Calculated properties

Formula, Symmetry, System, Theory, Remark, Result
NbSiC₂, #156, -, r²SCAN, -, density of states within about 0.4 eV of the Fermi level 0.338 states/eV per atom
Li₂PtSb, #216, "neutral platinum vacancy, simulation box of 32 atoms", PBE, -, density of states within about 0.4 eV of the Fermi level 0.312 states/eV per atom
MnFe₂Pt, #25, "lead-on-platinum substitution (8-fold site), doped with 25% lead", PBEsol, -, density of states within about 0.4 eV of the Fermi level 1.064 states/eV per atom; spin polarisation near the Fermi level -37.76 %; net spin moment of the cell 35.59 μB; largest spin moment on one atom 3.269 μB
Ag₃Zn, #221, -, PBE, -, density of states within about 0.4 eV of the Fermi level 0.276 states/eV per atom
face-centered cubic Pt, -, "silver substitutional, 1 out of 27", SCAN, -, density of states within about 0.4 eV of the Fermi level 1.375 states/eV per atom
fct FePt, -, "gold-on-platinum substitution, 25% Au-doped, under +1.6% (001) epitaxial strain", r²SCAN, -, density of states within about 0.4 eV of the Fermi level 0.612 states/eV per atom; spin polarisation near the Fermi level -62.05 %; net spin moment of the cell 14.02 μB; largest spin moment on one atom 3.257 μB
Hf3ZrN4, Pm-3m, "C substituting for N (next to 6 Hf), 6.25% C", PBE, -, density of states within about 0.4 eV of the Fermi level 0.303 states/eV per atom
CoNi₃Si₈, #47, "neutral nickel vacancy (site 2 of 2), simulation box of 24 atoms", PBE, -, density of states within about 0.4 eV of the Fermi level 0.249 states/eV per atom
ordered Ga₀.₁₂₅Al₀.₈₇₅As, #12, "neutral aluminum vacancy (site 4 of 4), simulation box of 32 atoms", PBEsol, -, density of states within about 0.4 eV of the Fermi level 0.384 states/eV per atom
PtPdSi₂, #9, "gallium-on-silicon substitution (site 2 of 4), doped with 12.5% gallium", PBE, -, density of states within about 0.4 eV of the Fermi level 0.252 states/eV per atom
Sr₂TiRuO₆, #123, -, PBE, -, density of states within about 0.4 eV of the Fermi level 0.333 states/eV per atom; spin polarisation near the Fermi level 6.87 %; largest spin moment on one atom 0.483 μB
HfTaS3Se, P3m1, "Nb substituting for Hf, 1 in 4", optB88-vdW, -, density of states within about 0.4 eV of the Fermi level 0.402 states/eV per atom
TiNbCN, #2, "neutral nitrogen on the carbon site, simulation box of 32 atoms", vdW-DF-C09, -, density of states within about 0.4 eV of the Fermi level 0.352 states/eV per atom
GaBBi2, P3m1, "neutral Ga vacancy, 36-atom cell", PBE, -, density of states within about 0.4 eV of the Fermi level 0.222 states/eV per atom
Sc₂Ni₂In, #127, "neutral nickel vacancy, simulation box of 30 atoms", PBEsol, "doubtful: the average over energy may be far from the value at the Fermi level itself, and can even change the other way", density of states within about 0.4 eV of the Fermi level 0.736 states/eV per atom
Si₃C, #115, -, LAK, -, density of states within about 0.4 eV of the Fermi level 0.057 states/eV per atom